Simulation summary

At the LAK on r2SCAN geometries level, rutile GeO2 (P42/mnm) containing 2.2×10²¹ cm⁻³ substitutional Ce on Ge sites (6.25% site fraction) (periodic array of neutral dopants, at the undoped r2SCAN lattice, site symmetry mmm, no spin-orbit coupling) (remark: not checked against measurements; another form is close in energy, and other methods may prefer it) shows a calculated mean energy of the Ce f level in the gap (above the valence band edge) of 2.79 eV, a calculated bottom of the Ce f level in the gap (above the valence band edge) of 2.79 eV, a calculated top of the Ce f level in the gap (above the valence band edge) of 2.80 eV, a filling of the Ce f level in the gap of 0.0 % and a share on Ce of the Ce f level in the gap of 99 %.